Calculated properties

1. LaAg6Si2 in P4/mmm: HSE06 lowest Γ-point phonon frequency excluding acoustic modes (imaginary reported as negative) 76.55 cm⁻¹
2. HfOS in P213, #198, -1.5% uniaxial strain parallel to [001]: r²SCAN lowest Γ-point phonon frequency excluding acoustic modes (imaginary reported as negative) 106.5 cm⁻¹, direction-averaged optical dielectric constant 6.547, long-wavelength refractive index n_∞ averaged over polarisation directions 2.559
3. LaRhP in P63/mmc, #194: GGA-PBEsol lowest Γ-point phonon frequency excluding acoustic modes (imaginary reported as negative) 34.93 cm⁻¹
4. CaMgSb2 in I4/mmm, #139: PET-OMAD-S (machine-learned potential) lowest Γ-point phonon frequency excluding acoustic modes (imaginary reported as negative) -47.58 cm⁻¹
5. In3GaSe3S in Cm: MACE-MPA-0+D3(BJ) (machine-learned potential) lowest Γ-point phonon frequency excluding acoustic modes (imaginary reported as negative) 45.78 cm⁻¹
6. TaW4CrN6 in P-6m2: MACE-MPA-0 (machine-learned potential) lowest Γ-point phonon frequency excluding acoustic modes (imaginary reported as negative) 50.41 cm⁻¹
7. LiHg2TlS4 in I-42m, #121: GGA-PBEsol lowest Γ-point phonon frequency excluding acoustic modes (imaginary reported as negative) 30.06 cm⁻¹
8. OsAg2CuO4 in P2/m: MACE-MPA-0 (machine-learned potential) (remark: doubtful: it relaxed to a cell whose proportions differ from the given one's by over 8%) lowest Γ-point phonon frequency excluding acoustic modes (imaginary reported as negative) 57.99 cm⁻¹
9. ordered Cd0.5Zn0.5S0.5Se0.5 in R3m, #160: PET-MAD-S 1.6 (machine-learned potential) lowest Γ-point phonon frequency excluding acoustic modes (imaginary reported as negative) 49.76 cm⁻¹
10. Ir3RuTe8 in R-3, #148: SevenNet-0 (machine-learned potential) lowest Γ-point phonon frequency excluding acoustic modes (imaginary reported as negative) 56.24 cm⁻¹
11. CaSF in C2/m, #12: AM05 lowest Γ-point phonon frequency excluding acoustic modes (imaginary reported as negative) 101.2 cm⁻¹
12. Mn2Au3 in I4/mmm, #139: GGA-PBEsol lowest Γ-point phonon frequency excluding acoustic modes (imaginary reported as negative) 72.56 cm⁻¹
13. Cs2PbCl4 in C2/m, #12: WC lowest Γ-point phonon frequency excluding acoustic modes (imaginary reported as negative) 41.47 cm⁻¹
14. LiBiO2 in P63/mmc: GGA-PBEsol lowest Γ-point phonon frequency excluding acoustic modes (imaginary reported as negative) -36.55 cm⁻¹, direction-averaged optical dielectric constant 5.134, strong-absorption onset (α = 10 μm⁻¹) 2.512 eV, spectral reflectance at 589 nm 22.36 %, n(589 nm) 2.794, imaginary refractive index (589 nm) 0.011
15. EuPt in Cmcm: PET-OMat-S (machine-learned potential) lowest Γ-point phonon frequency excluding acoustic modes (imaginary reported as negative) 57.24 cm⁻¹
16. Au4AgGa in Cmmm: GGA-PBEsol lowest Γ-point phonon frequency excluding acoustic modes (imaginary reported as negative) -34.48 cm⁻¹
17. ordered Al0.5Ga0.5VO4 in Cm, #8: MACE-MPA-0 (machine-learned potential) lowest Γ-point phonon frequency excluding acoustic modes (imaginary reported as negative) 80.28 cm⁻¹
18. TaNbAs2 in P3m1: PET-MAD-S 1.6 (machine-learned potential) lowest Γ-point phonon frequency excluding acoustic modes (imaginary reported as negative) -42.41 cm⁻¹
19. PtSiS in Pca21: MACE-MPA-0 (machine-learned potential) lowest Γ-point phonon frequency excluding acoustic modes (imaginary reported as negative) 93.55 cm⁻¹
20. GaAl3BP5 in R3m, #160: PET-MAD-S 1.6 (machine-learned potential) lowest Γ-point phonon frequency excluding acoustic modes (imaginary reported as negative) 70.21 cm⁻¹
21. CaBi2HfO6 in P-6m2, #187: SevenNet-l3i5 (machine-learned potential) lowest Γ-point phonon frequency excluding acoustic modes (imaginary reported as negative) -154.9 cm⁻¹
22. ZrNbSi in P-62m, #189: SevenNet-l3i5 (machine-learned potential) lowest Γ-point phonon frequency excluding acoustic modes (imaginary reported as negative) 101.1 cm⁻¹
23. CdGa2S2Se2 in P1, #1: GGA-PBEsol lowest Γ-point phonon frequency excluding acoustic modes (imaginary reported as negative) 70.54 cm⁻¹
24. ordered BiOCl0.5Br0.5, atomically thin sheet, in-plane strain: -1%, biaxial: r²SCAN lowest Γ-point phonon frequency excluding acoustic modes (imaginary reported as negative) 66.09 cm⁻¹
25. Co3Cu3C2 in R32, #155: PET-OMat-S (machine-learned potential) lowest Γ-point phonon frequency excluding acoustic modes (imaginary reported as negative) 128.1 cm⁻¹
26. InGa6N4As3 in R3m, #160: PET-OMat-S (machine-learned potential) lowest Γ-point phonon frequency excluding acoustic modes (imaginary reported as negative) 32.99 cm⁻¹
27. Ru5Ir in Cmmm, #65: PET-OMat-S (machine-learned potential) lowest Γ-point phonon frequency excluding acoustic modes (imaginary reported as negative) 117.0 cm⁻¹
28. La4CoBi2 in I4/mmm: GGA-PBEsol lowest Γ-point phonon frequency excluding acoustic modes (imaginary reported as negative) 48.66 cm⁻¹
29. ordered LiMg0.5Zn0.5N in R3m, #160: PET-OMat-S (machine-learned potential) lowest Γ-point phonon frequency excluding acoustic modes (imaginary reported as negative) 193.2 cm⁻¹
30. Y2NiZn in P21/m: MACE-MPA-0 (machine-learned potential) lowest Γ-point phonon frequency excluding acoustic modes (imaginary reported as negative) 65.02 cm⁻¹
31. TiCoNi2 in P4/mmm, #123: GGA-PBEsol lowest Γ-point phonon frequency excluding acoustic modes (imaginary reported as negative) 206.8 cm⁻¹
32. CsHfCl3 in P63/mmc: GGA-PBEsol lowest Γ-point phonon frequency excluding acoustic modes (imaginary reported as negative) 32.55 cm⁻¹